Simulation summary

When NbZrHf2N4(11-20) (R-3m) (7.9 Å slab) is calculated with DFT-LDA, the DOS within ~0.2 eV of EF is 0.489 states/eV per atom.
We ran PET-OMat-S (machine-learned potential) on the Zn_Sn defect in SnNiNb (P6_3/mmc) (1 out of 12) and found that its substitution energy E_sub is 0.06 eV.
We ran MS1 on the neutral V_Co defect (site 1 of 2) in Co3RuSi4 (P4/mmm) (supercell size: 32 atoms) and found that its DOS within ~0.4 eV of EF is 0.280 states/eV per atom, its spin polarization near EF is 32.71 %, its total spin moment per cell is 9.038 μ_B and its highest spin magnetic moment among all atomic sites is 1.042 μ_B.
When the neutral V_O defect (next to 2 Ru) in 6H-perovskite Ru2CaBa3O9 (supercell size: 30 atoms) is calculated with r²SCAN+D3(BJ)-ATM (remark: not the ground state; doubtful: the cells may be in different spin or electronic states, so their differences needn't come from the stated change), the total spin moment per cell is 10 μ_B and the highest spin magnetic moment among all atomic sites is 1.643 μ_B.
We ran GGA-PBEsol on the I_Te defect in BiCa4Te2Br (I4/mmm) (1 out of 10) (remark: doubtful) and found that its substitution energy E_sub is 0.46 eV.
We ran r2SCAN meta-GGA on TiK2F5 (Immm) and found that its net magnetic moment μ is 0.12 μB/atom.
We ran vdW-DF-cx on the neutral V_Mg defect (next to 2 Mg and 6 Pd) in Pd3Mg4 (R-3) (supercell size: 28 atoms) and found that its DOS within ~0.4 eV of EF is 0.396 states/eV per atom.
When Al4Ru5Nb(101) (P4/mmm) (8.9 Å slab) is calculated with r2SCAN meta-GGA, the workfunction is 4.02 eV.